{"formula": "amorphous indium zinc oxide with an atomic In:Zn ratio of 2:1", "case": "In atom (neighbours O at 2.03, 2.10 and 2.14 Å; nearest metal In at 3.08 Å; 2.28 Å from the defect) with the most spin in its sphere at an O vacancy holding one H (charge 0; as H on metal; the missing O was bonded to 3 In; nearest metals In at 1.8 Å, In at 2.3 Å, In at 2.3 Å, Zn at 3.1 Å and In at 3.5 Å)", "xc": "HSE06 on r2SCAN geometries", "remark": "not checked against measurements; a learned potential made the glass; it may ionize in a larger cell; this method's Ga and In couplings were 30 to 70% too small in two measured radicals; the isotropic part lacks core polarization; this form is never the stable one in HSE06", "isotropic ¹¹⁵In HFCC [MHz]": 2448, "smallest-magnitude principal value of the ¹¹⁵In hyperfine tensor [MHz]": 2376, "intermediate-magnitude principal value of the ¹¹⁵In hyperfine tensor [MHz]": 2377, "largest-magnitude principal value of the ¹¹⁵In hyperfine tensor [MHz]": 2592}
{"formula": "a-In–Ga–Zn–O with cation ratio In:Ga:Zn = 4:1:1", "case": "In atom (neighbours O at 2.12, 2.15, 2.17, 2.26 and 2.30 Å; nearest metal Ga at 3.23 Å; 1.9 Å from the defect) at an O vacancy with one H 2.0 Å away (charge 0; as H on metal; the missing O was bonded to 3 In and 1 Zn; the metals nearest to the vacant site are In at 1.9 Å, Ga at 1.9 Å, In at 2.5 Å, In at 3.0 Å and Zn at 3.0 Å)", "xc": "HSE06 on r2SCAN geometries", "remark": "not checked against measurements; a learned potential made the glass; the structure isn't a minimum in HSE06; it may ionize in a larger cell; this method's Ga and In couplings were 30 to 70% too small in two measured radicals; the isotropic part lacks core polarization; this form is never the stable one in HSE06", "isotropic ¹¹⁵In HFCC [MHz]": 1320, "smallest-magnitude principal value of the ¹¹⁵In hyperfine tensor [MHz]": 1265, "intermediate-magnitude principal value of the ¹¹⁵In hyperfine tensor [MHz]": 1270, "largest-magnitude principal value of the ¹¹⁵In hyperfine tensor [MHz]": 1426}